Calculated properties

crystal  system  method  remark  result
gas-phase reaction ZnH(OtBu) → ZnH(OH) + Me2C=CH2  -  PBE0-D3(BJ)  not checked against measurements  one-step activation enthalpy at 298 K 243.4 kJ/mol; ΔS‡ (298 K, 1 bar), one step 13 J/(mol K)
gas-phase reaction Zr(NHtBu)(OMe)3 → Zr(NH2)(OMe)3 + Me2C=CH2  -  ωB97M-V//PBE0-D3(BJ)  not checked against measurements  one-step activation enthalpy at 298 K 288.0 kJ/mol; activation Gibbs energy ΔG‡ at 298 K and 1 bar for a single step 287 kJ/mol; activation Gibbs energy ΔG‡ at 500 K and 1 bar for a single step 286 kJ/mol; activation Gibbs energy ΔG‡ at 700 K and 1 bar for a single step 285 kJ/mol
gas-phase reaction Ni(Me-amd)2 → Ni(Me-amd)(CH3) + CH3NCNCH3  Me-amd: N,N'-dimethylacetamidinate  optB88-vdW//PBE0-D3(BJ)  the same calculation in ωB97M-V missed its lab check on main-group barriers; the saddle lies below the separated products; a bond opens before this saddle, over an unknown barrier; the products need a change of spin  ΔH‡(298 K), single step 185.2 kJ/mol
ligand-exchange pathway from MoF₆ + Zn(C₂H₅)₂ to Mo(C₂H₅)F₅ + Zn(C₂H₅)F in the gas phase  -  ωB97M-V//ωB97X-D3(BJ)  not checked against measurements  Δ‡H at 298 K (singlet PES, referenced to separated reactants) 35.8 kJ/mol
addition channel of the gas-phase MoOCl₄ + H₂O reaction leading to Mo(OH)₂Cl₄  -  ωB97M-V//ωB97X-D3(BJ)  not checked against measurements  Δ‡H at 298 K (singlet PES, referenced to separated reactants) 123.2 kJ/mol
gas-phase reaction ScEt3 + H2O → ScEt2(OH) + C2H6  -  r2SCAN-D4//PBE0-D3(BJ)  not checked against measurements; the reactants first form a complex; the barrier from the reactants' complex may be much higher  apparent enthalpy barrier of the single step at 298 K, relative to infinitely separated reactants -84.7 kJ/mol
gas-phase reaction SiMe3(NC4H8) + HF → SiMe2F(NC4H8) + CH4  NC4H8: pyrrolidino  PBE0-D3(BJ)  not checked against measurements; the barrier from the reactants' complex may be much higher  apparent enthalpy barrier of the single step at 298 K, relative to infinitely separated reactants 118.5 kJ/mol; single-step activation entropy from isolated reactants at T = 298 K, p = 1 bar -161 J/(mol K)
gas-phase reaction CoCp(CO)2 + Si(NH2)4 → Co(NH2)(CO)2 + Si(NH2)3(cyclo[CHCHCHCHCH])  second reactant: a molecular model of an amino group; surface modeled: silicon nitride  ωB97M-V//ωB97X-D3(BJ)  not checked against measurements; the saddle lies below the separated products; another of the model's groups binds in the highest saddle, which may lie too low  Δ‡H at 298 K (singlet PES, referenced to separated reactants) 170.1 kJ/mol